- PtF6/CH3CH(CH3)OH thermal ALD process for Pt on Pt(111), doses: 10 Pa for 2 s then 100 Pa for 10 s, with 5 s purges: a mean-field microkinetic model on RPBE//rev-vdW-DF2 (worse than guessing on published processes) (remark: this model missed its lab check; no growth of Pt, with solid PtF4 favoured; that may be false, as this functional puts deposition too far uphill) net Pt gain per ALD cycle at a substrate temperature of 100 °C 0.00 atoms/nm²
- Ir in Fm-3m, cleavage through a sheet of Li on Ir sites in the (111) plane, 3.91 Li per nm² or 1 per 4 primitive cells of the plane, neutral cell, cut between atomic planes 2.22 Å apart: r2SCAN unrelaxed cleavage energy at full separation 5.214 J m⁻²
- polar orthorhombic (Pca21) ZrO2 with Sc on 3.12% of the cation sites and V on 3.12% of the cation sites, stress-free, one quasi-random Zr30ScVO64 cell, uniform polarization reversal with the polar and spacer layers swapping roles: r²SCAN+rVV10 (remark: this method missed its lab check; real films switch at far lower fields) homogeneous-switching coercive field from the path's steepest slope, forward 8.6 MV/cm, intrinsic coercive field from the maximum slope of the switching path, backward 8.5 MV/cm
- gaseous SF, name: sulfur monofluoride: binary-encounter-Bethe (BEB) theory on G0W0 levels//ωB97X-D3(BJ) (remark: not checked against measurements) total ionization cross section at an incident electron energy of 12 eV 0.198 Å², total ionization cross section at an incident electron energy of 15 eV 0.680 Å², total ionization cross section at an incident electron energy of 20 eV 1.50 Å², total ionization cross section at an incident electron energy of 30 eV 2.90 Å², total ionization cross section at an incident electron energy of 50 eV 4.14 Å², total ionization cross section at an incident electron energy of 70 eV 4.49 Å²
- dissociation of adsorbed Ti(CH3)Cl2 into adsorbed Ti(CH3)Cl and Cl on the Si/Ti-terminated Ti5Si3(0001) surface: harmonic transition-state theory on RPBE//rev-vdW-DF2 (remark: the program warned about an electronic state) log10 of the forward rate constant in s⁻¹ at 200 °C 7.8, log10 of the forward rate constant in s⁻¹ at 300 °C 8.6, log10 of the forward rate constant in s⁻¹ at 400 °C 9.2, log10 of the reverse rate constant in s⁻¹ at 300 °C, per site at unit coverages 5.4
- C in Fd-3m, Au on C's site, charge -1, spin 1, about C3v symmetry, nucleus: Au with 6 C at 1.89 to 2.54 Å, part of the defect and with the most spin: HSE06 spin density integrated over the atom's Voronoi cell 0.481 electrons, spin-up minus spin-down s occupation in the atom's PAW sphere -0.008 electrons, p-orbital spin population in the atom's PAW sphere 0.283 electrons, d-projected spin magnetization within the atom's PAW sphere 0.288 electrons
- fluorinated monoclinic HfO2(-111), with 18.3 F per nm², F atom (bonded to Mo, and to Hf of the surface) of intact adsorbed MoF6, coverage 0.76 per nm²: r²SCAN+rVV10 (remark: the surface is metastable, as it has a lower form; a bond of the surface opens) F-Mo bond distance 1.91 Å, fluorine–hafnium bond distance to the surface 2.37 Å, z − z(top heavy atom of the adsorbate-free surface) 0.1 Å
- non-crystalline Ga-Zn oxide of metal composition Ga:Zn = 5:1, O atom (bonded to 3 Ga; 3.33 Å from the defect) at interstitial H (charge +1; as a hydroxyl; nearest metals Ga at 2.3 Å, Zn at 2.4 Å, Zn at 2.8 Å, Ga at 3.0 Å and Ga at 3.3 Å): r2SCAN (remark: not checked against measurements; a learned potential made the glass; without the cell's charged background, about 0.2 eV higher per unit of positive charge; with the core hole its sign may differ) initial-state O 1s core-level binding energy shift relative to the O average in the defect-free film 0.30 eV, ΔE_B(O 1s, initial state) with respect to the same site in the defect-free cell 0.08 eV
- gaseous Se(NH2)(NHtBu), name: amido(tert-butylamido)selenium: G0W0@ωB97X-D3(BJ)//ωB97X-D3(BJ) (remark: not checked against measurements) binding energy of occupied level 15 counted down from the HOMO, degenerate levels counted once 20.6 eV, binding energy of occupied level 16 counted down from the HOMO, degenerate levels counted once 22.5 eV, binding energy of occupied level 17 counted down from the HOMO, degenerate levels counted once 24.6 eV, binding energy of occupied level 18 counted down from the HOMO, degenerate levels counted once 27.0 eV, binding energy of occupied level 19 counted down from the HOMO, degenerate levels counted once 28.0 eV
- the aqueous cleavage of the Si-C bond of SiF3-CH3 (a cluster model of a low-k organosilicate) by water, 1 further explicit water, in pure water, associative path: r²SCAN-D4/SMD//B3LYP-D4 (remark: this method missed its lab check) overall free-energy barrier ΔG‡ (25 °C, largest climb from the reactants or any earlier minimum) 144.0 kJ mol⁻¹, log₁₀(k_TST/s⁻¹) per bond (pure H₂O, 25 °C) -12.4
- gas-phase ligand exchange Ir(Me-amd)(CO)2 + SiH3N(CH3)2 → Ir(N(CH3)2)(CO)2 + SiH3N(C(CH3)(NCH3))(CH3), Me-amd: N,N'-dimethylacetamidinate: ωB97M-V//ωB97X-D3(BJ) Eckart tunneling correction factor for the highest transition state at 100 °C 1, Eckart tunneling correction factor for the highest transition state at 200 °C 1, Eckart tunneling correction factor for the highest transition state at 300 °C 1, Eckart tunneling correction factor for the highest transition state at 400 °C 1
- Ta in No. 229, freestanding NW (wire axis ∥ [110], D = 1.54 nm), resolved by projection on spheres around the atoms, axial current, 300 K, 48 atoms in the 1D unit cell: r2SCAN (remark: magnetic here, unlike the bulk, perhaps spuriously; functionals differ widely on its moments) proportion of the total ballistic conductance G_bal on atoms with reduced coordination 60.0 %